First-principles data

crystal, symmetry, system, theory, remark, principal ⁶⁹Ga hyperfine value (smallest in size) [MHz], principal ⁶⁹Ga hyperfine value (middle in size) [MHz], principal ⁶⁹Ga hyperfine value (largest in size) [MHz]
GaN, -, "Mn_Ga-F_i pair, charge 0, spin 3/2, about Cs symmetry, nucleus: Ga with 4 N at 1.93 to 1.94 Å, 3.26 Å from the atom with the most spin, mean of 2 alike", hybrid DFT (HSE06), the isotropic part lacks core polarization, 23.7, 24.1, 28.6
beta-Ga2O3, C2/m, "Al on Ga's site next to Ti on Ga's site, charge 0, spin 1/2, on the Ga site with 6 O at a mean 2.00 Å and the Ga site with 6 O at a mean 2.00 Å, about C1 symmetry, nucleus: Ga with 4 O at 1.83 to 1.87 Å, 3.44 Å from the atom with the most spin", hybrid DFT (HSE06), "rough, as it's sensitive to the k-mesh; the isotropic part lacks core polarization", 9.38, 9.64, 11.3